First-principles data

alpha-Ga2O3 in R-3c, #167, (10-11) face, 6.2 Å film
functional: GGA-PBEsol
electron affinity: 5.10 eV
experiment: Ga2O3 (C2/m): electron affinity 4 eV

ordered InSe0.5S0.5 in P63mc, #186
functional: PET-OMat-S+D3(BJ) (machine-learned potential)
shear modulus (Hill average): 15.56 GPa
Young's modulus (Hill average): 40.21 GPa
elastic constant C11: 71.68 GPa
elastic constant C12: 28.17 GPa
elastic constant C13: 16.46 GPa
elastic constant C33: 40.56 GPa

TaSn2S3Se3 in Cm, sheet, 2 layers
functional: PBE+D3(BJ)
cleavage energy: 0.40 J/m²

ordered Ta0.5Nb0.5Fe2Al in R-3m, #166
functional: GGA-PBE
volume: 13.0 Å³ per atom